## niobium nitride (space group P-6m2)
r²SCAN results
a-axis length: 2.952 Å
length of lattice vector c: 2.875 Å

## Si on Hf's site near the interface of HfO2 on Si(001), lower Si(001)/a-HfO2 interface (interface 2), 4.1 Å into the a-HfO2, site bonded to 7 O
r²SCAN results
remark: one site in one model; shallow levels aren't counted
defect charge stable across the Si bandgap: 0.00 e

## germanium-I, N–S defect pair (N_Ge–S_Ge), at the measured lattice, charge +1, C3v symmetry, atom: the defect's S, with 3 Ge as neighbours
r²SCAN results
on-site force constant along the stiffest axis (all other atoms fixed): 7.52 eV/Å²
on-site IFC (intermediate axis, other atoms fixed): 7.51 eV/Å²
lowest eigenvalue of the single-atom Hessian (all other atoms frozen): 4.58 eV/Å²

## clean Rh(111), surface Rh atom (bonded to 9 Rh, and to Ta of the adsorbate; level with the adsorbate-free surface's top heavy atom) beside intact adsorbed TaF5, coverage = 1.01/nm2
r2SCAN ΔSCF on r2SCAN+rVV10 geometries results
remark: its lab check passed, but had no case like this
binding energy E_b of the rhodium 3d5/2 level with respect to the Fermi energy after calibration to one experimental line: 306.85 eV
ΔBE(Rh 3d5/2) vs. the substrate peak: -0.37 eV
Rh 3d5/2 BE shift from the substrate line (initial-state part only): -0.63 eV
relaxation contribution to the Rh 3d5/2 chemical shift with respect to the substrate peak: 0.26 eV

## zincblende GeSi (space group F-43m), Li interstitial defect (Li_i), ordered host, 1×10²⁰ defects per cm³ in charge state +1, excluding free-carrier scattering
HSE06 (partly with r2SCAN force constants) + T-matrix and Boltzmann transport results
remark: the same calculation in r2SCAN missed its lab check on dopants that give free carriers; the real, disordered material conducts heat much less well
k_L (T = 200 K): 167 W/m·K
k_L (T = 400 K): 84.7 W/m·K
k_L (T = 600 K): 57.0 W/m·K

## clean Mo(110), C atom (bonded to 3 H and C; one of 4 alike) of intact adsorbed Si(OEt)4, coverage = 0.89/nm2
RPBE ΔSCF on r2SCAN+rVV10 geometries results
remark: not checked against measurements; partly dissociated, with a bond stretched by over 18%; the hole is probably overscreened in this small cell; a charge-transfer final state, so the main line may lie higher
core-level C 1s binding-energy shift (relative to C bonded to 3 H and C in gaseous Si(OEt)4, after adding the adsorbate-free surface's work function): -0.21 eV

## isolated system of one neutral potassium atom and one neutral silver atom, lowest-energy state found, with respect to the isolated atoms
scalar-relativistic CCSD(T) results
remark: not checked against measurements
V(r = 0.7 Å): 544.7 eV
V(r = 0.8 Å): 321.3 eV
V(r = 0.9 Å): 196.9 eV
V(r = 1 Å): 125.6 eV
V(r = 1.1 Å): 82.36 eV
V(r = 1.2 Å): 54.78 eV

## amorphous multicomponent oxide with In, Ga and Zn cations in a mole ratio of 1:3:6, Zn atom (with a share of the trapped electrons; neighbours O at 1.93, 2.05 and 2.06 Å; nearest metal Zn at 2.50 Å; 3.02 Å from the defect) at interstitial H (charge -1; as a hydroxyl; nearest metals Ga at 2.3 Å, Zn at 2.4 Å, Zn at 2.5 Å, Zn at 2.6 Å and Zn at 2.6 Å)
r2SCAN ΔSCF results
remark: not checked against measurements; a learned potential made the glass; metals trap two of the electrons, and in HSE06 such forms are almost never as stable as charge +1; includes a lasting rearrangement of the glass; without the cell's charged background, about 0.2 eV higher per unit of positive charge
Zn 2p core-level shift (CLS) from the mean Zn binding energy in the pristine film: 0.08 eV

## underdense amorphous InGaZnO4 of density 5.53 g/cm³, In atom (neighbours O at 2.08, 2.11, 2.17, 2.17, 2.29 and 2.59 Å; nearest metal In at 3.18 Å; 5.01 Å from the defect) at an O vacancy (charge +1; the missing O was bonded to 4 In; nearest metals In at 2.2 Å, In at 2.3 Å, In at 2.5 Å, In at 2.5 Å and Ga at 3.5 Å)
HSE06 on r2SCAN geometries results
remark: a learned potential made the glass; this form is never the stable one in HSE06
s-channel spin population in the atom's projector augmented-wave sphere: 0.003 electrons
p spin population ρ_p inside the atom's PAW sphere: 0.002 electrons
d-orbital spin population in the atom's PAW sphere: 0.001 electrons

## gaseous Rh(CO)(N2), name: carbonyl(dinitrogen)rhodium
ωB97M-V//ωB97X-D3(BJ) results
Rh(4d) character of the attached electron's orbital at the anion's equilibrium geometry: 58 %
Rh(5s) character of the attached electron's orbital at the anion's equilibrium geometry: 36 %
root-mean-square radius of the excess electron's orbital at the optimized anion geometry: 1.6 Å

## non-polar orthorhombic (Pbcn) HfO2 with Al on 12.5% of the cation sites and compensating vacancies on 3.12% of the O sites, stress-free, one quasi-random Hf28Al4O62 cell
HSE06 on r2SCAN+rVV10 geometries results
remark: not checked against measurements; a more distorted form of the stress-free polar phase is lower
energy relative to the polar orthorhombic Pca2_1 phase: -34.2 meV per formula unit

## amorphous HfO2 with 6.7 F per nm², ligand transfer F* + NbCl5 → Cl* + NbFCl4, which hands Cl to a top Hf atom (originally bonded to 5 F and 1 O), 1.19 nm² cell
transition-state theory on rev-vdW-DF2//r2SCAN+rVV10 results
remark: r2SCAN+rVV10 missed its lab check on barriers; a higher saddle may lie on the way; a lower path may exist; one patch of a glass that a learned potential made; the barrier may be largely the molecule's release from another site; the products lie above the transition state; the surface is metastable, as it has a lower form
log10 of the rate in s⁻¹ at which a free site reacts over the barrier with the gas at 1 Torr, 150 °C: 2.0
log10 of the rate in s⁻¹ at which a free site reacts over the barrier with the gas at 1 Torr, 250 °C: 1.4
log10 of the rate in s⁻¹ at which a free site reacts over the barrier with the gas at 1 Torr, 350 °C: 1.1
log10 k_ads→TS (s⁻¹) at 150 °C, adsorbed state as reactant: 3.4
log10 k_ads→TS (s⁻¹) at 250 °C, adsorbed state as reactant: 5.2
log10 k_ads→TS (s⁻¹) at 350 °C, adsorbed state as reactant: 6.5

## F-terminated m-ZrO2(-111) (18.0 F nm⁻²), ligand transfer F* + Si(CH3)4 → CH3* + SiF(CH3)3, which hands CH3 to a top Zr atom (originally bonded to 5 F and 3 O), 1.33 nm^2 surface supercell
RPBE//r2SCAN+rVV10 results
remark: not checked against measurements; other bonds change too; the product has a lower form; the starting site has a lower form; the surface is metastable, as it has a lower form
ΔE_rxn (separated reactants → separated products): 1.46 eV
energy of the desorbed gaseous product relative to its adsorbed state: -0.49 eV

## HF on the 0.25 ML fcc-O (2×2) precovered Pt(111) surface, undissociated, 0.94 molecules/nm²
r2SCAN+rVV10 results
closest H···O hydrogen-bonding contact, adsorbate F-H as donor: 1.88 Å
largest change in F–H bond distance upon adsorption: 0.015 Å

## B replacing Si at the Σ11 (113)[1-10] STGB in fluorite-structure NiSi2, area per solute atom of 0.72 nm²
RPBE results
remark: not checked against measurements; the solute relaxes over 1 Å off that site
E_seg,min (from a substitutional site in bulk NiSi2, negative if bound): -1.09 eV

## Al(CH3CH(CH2)CH3)2Cl on Al-terminated Al3Ti(110)
detailed balance with unit sticking on rev-vdW-DF2 results
remark: this method missed its lab check on binding energies; some starts fell apart, so it may be short-lived
base-10 logarithm of the desorption rate constant in s⁻¹ at 200 °C: 3.7
base-10 logarithm of the desorption rate constant in s⁻¹ at 300 °C: 6.3
base-10 logarithm of the desorption rate constant in s⁻¹ at 400 °C: 8.1